Compound; Case; Method; Remark; Shortest Sc-Sc distance [Å]; Shortest Sc-Cu distance [Å]; Bader charge of the Sc solute [e]; Expansion normal to the boundary, relative to the clean one [Å]
Sc at the Σ9 (221)[11̄0] symmetric tilt grain boundary in fcc Cu; Cu-site substitution, solute areal density 5.21 nm⁻²; DFT-r2SCAN; the solute changed the boundary's structure; 2.53; 2.79; 1.27; 0.30